Calculated properties

NdSe2Tl [R-3m] was studied in r²SCAN+rVV10, where its one-dimensional r.m.s. amplitude of vibration of thallium atoms at 298 K equals 0.150 Å, its one-dimensional r.m.s. amplitude of vibration of neodymium atoms at 298 K equals 0.097 Å and its one-dimensional r.m.s. amplitude of vibration of selenium atoms at 298 K equals 0.102 Å.
Within HSE06, holes in NdAgPb [P63mc] is found to have a S at carrier concentration 1e+18 cm⁻³ and T = 600 K of -26 uV/K, a S at carrier concentration 1e+19 cm⁻³ and T = 600 K of -25 uV/K, a S at carrier concentration 1e+20 cm⁻³ and T = 600 K of -22 uV/K and a S at carrier concentration 1e+21 cm⁻³ and T = 600 K of 18 uV/K.
Within r²SCAN+U, BaFe2(P2O7)2 [P-1] is found to have a max. phonon frequency of 1271 cm-1, a frequency of the highest longitudinal optical (LO) mode at the Γ point of 1266 cm-1, a phonon band centre of 498 cm-1, a Debye temperature from the mean lattice vibrational frequency of 955 K, a largest frequency gap in the phonon band structure of 141 cm-1 and an E_ZPE of 92.6 meV per atom.
Within r2SCAN, Ba4O12Ta2W [R3m] (remark: signs depend on the cell's orientation) is found to have a clamped-ion electro-optic coefficient r51 of -0.42 pm/V, a clamped-ion electro-optic coefficient r22 of -0.31 pm/V, a clamped-ion electro-optic coefficient r13 of -0.38 pm/V and a clamped-ion electro-optic coefficient r33 of 0.44 pm/V.